Calculated properties

DFT-PBEsol gives InGaN2 in Cm an enthalpy of formation of -0.2 eV atom⁻¹. DFT-PBE predicts that ordered Hf0.5Ti0.5Si in #26 has an enthalpy of formation of -0.8 eV atom⁻¹. PET-OMat-S (machine-learned potential) gives a Sb dopant on a Si site (Sb_Si) (next to 4 Sn) in ordered Si0.5Sn0.25Ge0.25 in #25 (1 of 12 replaced) a ΔE_sub of 0.3 eV. DFT-PBEsol predicts that GeSn3Si2N8 in #6 has a calculated energy gap of 1.3 eV. HSE03 gives SnMoSi(0001) in #153 (9.3 Å thick) a calculated energy gap of 0.0 eV. MACE-MPA-0 (machine-learned potential) predicts that MnAu2 in I4/mmm has an average volume per atom of 17 Å3/atom. PBEsol+D3(BJ)-ATM gives Ru3Rh in Pm-3m an average volume per atom of 13 Å3/atom. DFT-PBE gives In2AlP3 in P3m1 a unit cell dimension a of 4.100 Å, a lattice constant c of 10.06 Å, a mass per unit volume of 3.966 g/cm3, an average nearest-neighbor distance of 2.472 Å and a shortest interatomic distance d_min of 2.374 Å. vdW-DF-cx gives a Sb dopant on a Te site (Sb_Te) (site 2 of 3) in ordered GaTe0.75Se0.25 in #156 (1 of 12 replaced) (remark: doubtful: it includes the strain energy of another functional's geometry) a ΔE_sub of 1.1 eV. HSE06@PBE gives a sheet of In2SeS in P-3m1 (1 layer) a calculated lowest direct bandgap of 2.530 eV. PET-MAD-S 1.6 (machine-learned potential) gives MgNa4Te2Cl2 in #139 an enthalpy of formation of -1.4 eV atom⁻¹. r2SCAN+D3(BJ) predicts that the neutral Se vacancy (V_Se) (site 2 of 7) in MoW3SSe7 in #156 (relative to the pure elements, supercell of 36 atoms) has a formation energy of 3.2 eV. rev-vdW-DF2 gives an isolated sheet of GeSb2SeTe3 in #160 (1L) (remark: doubtful) a VBM depth below vacuum of 5.3 eV. MACE-MPA-0 (machine-learned potential) predicts that a Sc dopant on a Hf site (Sc_Hf) in B1 hafnium carbide (1 of 16 replaced) has a ΔE_sub of 1.1 eV. HSE06@PBE gives delta-CsPbI3 in Pnma a calculated lowest direct bandgap of 3.176 eV. r2SCAN+rVV10 gives a Ni dopant on a Li site (Ni_Li) (3-fold site) in SnCaLi in #187 (1 of 12 replaced) a mean density of states in a window of roughly ±0.4 eV centred on EF of 0.476 states/eV per atom.